Simulation summary

When the recoil ejection of Al from the surface of initially clean Al(111) with 14.5 O atoms added per nm² (kick along the outward normal to Al, 9 Al-Al and 3 Al-O bonds to the surface, 0.72 Å below the highest atom, 0.83 nm² cell at 0 K, one trajectory at 10.19 eV recoil) is calculated with r2SCAN molecular dynamics, the m(Al) within the atomic spheres at t = 6.4 fs is 0.00 μB, the m(Al) within the atomic spheres at t = 13.06 fs is 0.00 μB, the m(Al) within the atomic spheres at t = 18.69 fs is 0.00 μB, the m(Al) within the atomic spheres at t = 25.83 fs is 0.00 μB, the m(Al) within the atomic spheres at t = 32.57 fs is 0.00 μB and the m(Al) within the atomic spheres at t = 42.06 fs is 0.00 μB.